Simulation summary

When AgCa2Pd (space group P4/mmm) is calculated with r2SCAN, the elastic stiffness C11 is 79.3 GPa, the elastic stiffness C12 is 35.6 GPa, the elastic stiffness C13 is 35.2 GPa, the elastic stiffness C33 is 69.5 GPa, the elastic stiffness C44 is 23.5 GPa and the elastic stiffness C66 is 22.8 GPa.